Simulation summary

TcNa2I6 (R-3, rhombohedral) | rVV10 | lowest optical phonon at the zone centre (negative if imaginary) 29.82 cm⁻¹
Ca2AgN (Cmcm) | PET-OMAD-S (machine-learned potential) | lowest optical phonon at the zone centre (negative if imaginary) 51.22 cm⁻¹
Al2GaMn (I4/mmm, tetragonal) | DFT (PBEsol) | lowest optical phonon at the zone centre (negative if imaginary) 173.9 cm⁻¹
WPdP2 (P6_3/mmc, hexagonal) | PET-OMat-S (machine-learned potential) | lowest optical phonon at the zone centre (negative if imaginary) 65.39 cm⁻¹
AlCu2Hf (P6_3/mmc, hexagonal) | DFT (PBEsol) | lowest optical phonon at the zone centre (negative if imaginary) 99.99 cm⁻¹
NbBiO4 (C2/c, monoclinic) | DFT (PBEsol) | lowest optical phonon at the zone centre (negative if imaginary) 76.17 cm⁻¹
Au3Pd7 (C2/m, monoclinic) | EAM (force field) | lowest optical phonon at the zone centre (negative if imaginary) 55.79 cm⁻¹
ordered InSe0.5S0.5 (P2/m, monoclinic) | DFT (PBEsol) | lowest optical phonon at the zone centre (negative if imaginary) 37.67 cm⁻¹
NaSnBr3 (Cmc21) | rVV10 | lowest optical phonon at the zone centre (negative if imaginary) 28.43 cm⁻¹
ordered Sr2.5Ca0.5Zn2 (P4/mmm, tetragonal) | PET-OMAD-S (machine-learned potential) | lowest optical phonon at the zone centre (negative if imaginary) 30.67 cm⁻¹
MoNb2HfC4 (C2/m, monoclinic) | DFT (PBEsol) | lowest optical phonon at the zone centre (negative if imaginary) 52.98 cm⁻¹
Ti4AuZnC2 (P-6m2) | PET-OMAD-S (machine-learned potential) | lowest optical phonon at the zone centre (negative if imaginary) 61.54 cm⁻¹
Mo2Ta (P4/mmm, tetragonal) | DFT (PBEsol) | lowest optical phonon at the zone centre (negative if imaginary) 81.73 cm⁻¹
Pt6Co5W (Cmmm, orthorhombic) | DFT (PBEsol) | lowest optical phonon at the zone centre (negative if imaginary) 82.03 cm⁻¹
ZrTiZnGa (I-4m2) | DFT (PBEsol) | lowest optical phonon at the zone centre (negative if imaginary) 154.0 cm⁻¹
Nb2LaO6 (C2/m, monoclinic) | SevenNet-l3i5 (machine-learned potential) | lowest optical phonon at the zone centre (negative if imaginary) 75.49 cm⁻¹
FeTi4 (I4/m, tetragonal) | EAM (force field) | lowest optical phonon at the zone centre (negative if imaginary) 140.0 cm⁻¹
PdSc6Si2 (P-62m, hexagonal) | SevenNet-l3i5 (machine-learned potential) | lowest optical phonon at the zone centre (negative if imaginary) 75.42 cm⁻¹
AuBa2N2 (C2/c, monoclinic) | PET-OMat-S (machine-learned potential) | lowest optical phonon at the zone centre (negative if imaginary) 36.75 cm⁻¹
Al5CuRu4 (P4/mmm, tetragonal) | PET-OMAD-S (machine-learned potential) | lowest optical phonon at the zone centre (negative if imaginary) 80.27 cm⁻¹
Zr5C4N (Immm) | PET-OMat-S (machine-learned potential) | lowest optical phonon at the zone centre (negative if imaginary) 133.4 cm⁻¹
Al4La3Ge2 (C2/m, monoclinic) | PET-OMat-S (machine-learned potential) | lowest optical phonon at the zone centre (negative if imaginary) 57.24 cm⁻¹
RuPtNi3Al5 (P4mm) | PET-OMat-S (machine-learned potential) | lowest optical phonon at the zone centre (negative if imaginary) 71.26 cm⁻¹
Cu4Pt2La3 (C2/m, monoclinic) | MACE-MPA-0 (machine-learned potential) | lowest optical phonon at the zone centre (negative if imaginary) 44.71 cm⁻¹